Calculated properties

Task: estimate the DFT (r2SCAN) result for scheelite ZrGeO4(114).
Answer: surface energy σ 1.32 J/m²

Q: What does DFT (r2SCAN) give for Cu2ZnSiSe3S(221) (space group Cm)?
A: The surface energy σ is 0.47 J/m².

Q: What does DFT-PBEsol give for V4NiB4(121) (space group Immm) (nonmagnetic calculation)?
A: The surface energy σ is 3.37 J/m².

Q: What does DFT (r2SCAN) give for half-Heusler LiAuSb(111)?
A: The surface energy σ is 0.59 J/m².

Task: estimate the r2SCAN+rVV10 result for the (122) surface of K2NaTeSe2Cl (space group Amm2).
Answer: surface energy σ 0.32 J/m²

Task: estimate the DFT (r2SCAN) result for the (111) surface of TlNbO3 (space group Fd-3m) (remark: may be polar).
Answer: surface energy σ 0.88 J/m²

Q: What does r2SCAN+U give for Ni4V2O9(10-14) (space group P-3c1)?
A: The surface energy σ is 0.97 J/m².

Q: What does DFT (r2SCAN) give for ordered RbIn0.5Al0.5Sn2(10-1) (space group P21)?
A: The surface energy σ is 0.37 J/m².

Task: estimate the DFT (r2SCAN) result for spinel MgCo2O4(100) (nonmagnetic calculation) (remark: may be polar).
Answer: surface energy σ 2.18 J/m²

Q: What does DFT (r2SCAN) give for RhSnSbO6(111) (space group P42nm) (remark: may be polar)?
A: The surface energy σ is 1.85 J/m².

Task: estimate the DFT (r2SCAN) result for Sr6La2Al4O15(100) (space group C2) (remark: perhaps lowered by a distortion).
Answer: surface energy σ 1.03 J/m²

Task: estimate the r2SCAN+rVV10 result for ordered AgIn0.5Ga0.5Te2(110) (space group I-4).
Answer: surface energy σ 0.62 J/m²

Q: What does DFT (r2SCAN) give for Li3AuCdAlAs3(301) (space group C2221)?
A: The surface energy σ is 0.58 J/m².

Q: What does DFT (r2SCAN) give for α-PrIr2Si2(104)?
A: The surface energy σ is 1.74 J/m².

Q: What does r2SCAN+rVV10 give for CeOBr2(0001) (space group P63/mmc)?
A: The surface energy σ is 0.13 J/m².

Task: estimate the r2SCAN+rVV10 result for the (11-20) surface of YBiZrO4Se (space group R3m).
Answer: surface energy σ 0.78 J/m²